HISS gives a (112̄0)-oriented ScZrPSe surface (R3m) (5.5 Å film) (remark: doubtful: it includes the strain energy of another functional's geometry) a surface energy per unit area of 1.35 J m-2.
r2SCAN+SOC gives a (100)-oriented PdAu surface (Pmma) (9.3 Å film) a workfunction of 5.31 eV.